First-principles data

We ran r2SCAN on koechlinite (Bi₂MoO₆) (remark: signs depend on the cell's orientation) and found that its ionic part of the EO coefficient r13 is 7.72 pm/V, its ionic part of the EO coefficient r51 is 7.26 pm/V, its ionic part of the EO coefficient r33 is 6.28 pm/V, its ionic part of the EO coefficient r42 is 5.41 pm/V and its ionic part of the EO coefficient r23 is 3.78 pm/V.

When BaNbO₂N (No. 99) is calculated with r2SCAN, the max. EO coefficient r_ij is 18.8 pm/V, the (n³r)_max is 236 pm/V and the max. EO figure of merit n³r/ε_r (ε_r parallel to the field) is 7.63 pm/V.

When mobile holes (h⁺) in Ca₂MgBiN (calcium magnesium bismuth nitride) (No. 123) is calculated with r2SCAN with spin–orbit coupling (remark: The undoped crystal's own electrons and holes change the coefficient by 10 μV/K or more up to 10²⁰ per cm³ at 300 K, up to 10²⁰ at 600 K and up to 10²⁰ at 900 K, and the second set's often at heavier doping and lower temperature too. Those values hang on the overlap, and on giving electrons and holes the same relaxation time. r2SCAN can close a real gap. HSE06 gives these bands no gap), the maximum S²σ/τ at 300 K is 2.3 ×10¹⁰ W/(m K² s), the maximum S²σ/τ at 600 K is 6.4 ×10¹⁰ W/(m K² s) and the maximum S²σ/τ at 900 K is 13 ×10¹⁰ W/(m K² s).

When mobile holes (h⁺) in CdBeS₂ (cadmium beryllium sulfide) (No. 26) is calculated with HSE06 with spin–orbit coupling, the maximum S²σ/τ at 600 K for abs(S) ≥ 100 μV/K is 16 ×10¹⁰ W/(m K² s).

When AgHg2InS4 (I-42m) is calculated with r2SCAN+rVV10, the r.m.s. amplitude of thermal vibration of S along the c-axis at T = 298 K is 0.143 angstrom and the S RMS displacement ⊥ c at 298 K is 0.142 angstrom.

We ran r2SCAN+rVV10 and r2SCAN on Sn2Se3S (Pm) and found that its second-order elastic constant C44 is 42.4 GPa, its second-order elastic constant C55 is 9.0 GPa, its second-order elastic constant C66 is 9.0 GPa, its second-order elastic constant C15 is 0.0 GPa, its second-order elastic constant C25 is -0.9 GPa and its second-order elastic constant C35 is 1.1 GPa.

When orthorhombic perovskite PrRhO₃ (temp. 600 K) is calculated with r2SCAN, the a-axis phonon thermal conductivity κ_ph is 3.7 W/m-K, the b-direction phonon thermal conductivity k_ph is 3.3 W/m-K and the phonon thermal conductivity parallel to c is 3.5 W/m-K.

When MgMoO₄ (magnesium molybdenum oxide) (No. 63) (temp. 300 K) is calculated with r2SCAN, the frequency at which the normalised accumulated lattice thermal conductivity reaches 50% is 83 cm⁻¹ and the frequency at which the normalised accumulated lattice thermal conductivity reaches 90% is 242 cm⁻¹.

We ran r2SCAN on famatinite Cu₃SbS₄ (remark: may be too low, without LO-TO splitting) and found that its highest phonon frequency ω_max is 327 cm⁻¹.

When mobile holes (h⁺) in LaGeBO₅ stillwellite (No. 144) is calculated with r2SCAN with spin–orbit coupling, the thermoelectric power (TEP) at 900 K with doping of 1e+18 per cubic centimetre is 762 μV/K, the thermoelectric power (TEP) at 900 K with doping of 1e+19 per cubic centimetre is 564 μV/K, the thermoelectric power (TEP) at 900 K with doping of 1e+20 per cubic centimetre is 364 μV/K and the thermoelectric power (TEP) at 900 K with doping of 1e+21 per cubic centimetre is 157 μV/K.

We ran r2SCAN on La₆Cu₆O₁₇ (lanthanum copper oxide) (No. 149) and found that its rms vibrational amplitude of lanthanum along a single axis at T = 298 K is 0.075 angstrom, its rms vibrational amplitude of copper along a single axis at T = 298 K is 0.071 angstrom and its rms vibrational amplitude of oxygen along a single axis at T = 298 K is 0.100 angstrom.

We ran r2SCAN+rVV10 on CsYZnSe3 (Cmcm) (at 600 K) and found that its median speed of heat-carrying phonons along the highest-κ direction is 1.4 km s⁻¹ and its τ_median of heat carriers along the axis of largest κ is 3.7 ps.